Ga2Al3NP4 in No. 8 was studied in SevenNet-0 (machine-learned potential), where its Hill-averaged shear modulus GH equals 35.10 GPa, its isotropic Young's modulus in the Voigt–Reuss–Hill (VRH) scheme equals 93.09 GPa, its Poisson's ratio (Hill) equals 0.326, its Vickers hardness predicted by an empirical model equals 5.300 GPa, its isotropic aggregate VP equals 6.508 km s⁻¹ and its transverse elastic wave velocity in the polycrystal equals 3.307 km s⁻¹.
A neutral C vacancy (site 5 of 5) in HfTa2Nb2C5 in Cm (30-atom cell, from the pure elements) was studied in revPBE (remark: doubtful: it includes the strain energy of another functional's geometry), where its E_form equals 0.60 eV.
Within rev-vdW-DF2, Hf4S4Te3Se in No. 8 (remark: doubtful: it includes the strain energy of another functional's geometry) is found to have a heat of formation of -1.43 eV per atom.
Within HSE06@PBE, a sheet of HfSSe in P3m1 (5 layers) (remark: doubtful: the k-mesh, or the interpolation on it, may be too coarse) is found to have an ionisation energy of 6.16 eV.